DFT results

[DFT-HSE06] CuPt-ordered InGaP2 in R3m: ΔHf = -0.39 eV per atom
[DFT-r2SCAN] monoclinic Cs2NbO3F in Cm: ΔHf = -2.74 eV per atom